Simulation summary

amorphous form of InGaZnO4, O atom (bonded to 2 In, 1 Ga and 1 Zn; 3.25 Å from the defect) at interstitial H (charge +1; as a hydroxyl; nearest metals Zn at 2.2 Å, Zn at 2.4 Å, Zn at 2.7 Å, In at 2.7 Å and In at 2.9 Å) | DFT (r2SCAN) (remark: not checked against measurements; a learned potential made the glass; without the cell's charged background, about 0.2 eV higher per unit of positive charge; with the core hole its sign may differ) | O 1s XPS binding energy shift (initial-state approximation) referenced to the mean of all O sites in the defect-free film: -0.18 eV | defect-induced initial-state shift in the O 1s binding energy of the same atom: 0.15 eV